We ran PBEsol on r²SCAN geometries on bismuth diffusing interstitially in Ta₄N₅ (I4/m) (remark: not checked against measurements) and found that its energy cost of the true interstitial over the most stable form, where it replaces a host atom on its site is 0.66 eV.